reaction Ru(C6H6)(chd)* → Ru(cyclo[CH2CHCHCHCHCH])(C6H6)* + H* on Ru(0001) precovered with 1.3 chd per nm², 1.59 nm² cell, chd: 1,3-cyclohexadiene
functional: r2SCAN+rVV10//rev-vdW-DF2
remark: the same calculation in rev-vdW-DF2 missed its lab check on clean surfaces' barriers; the search may have missed a lower arrangement of the layer
activation barrier from the adsorbed reactant: 1.07 eV
energy of the transition state less that on the clean surface, both relative to the gas: 0.35 eV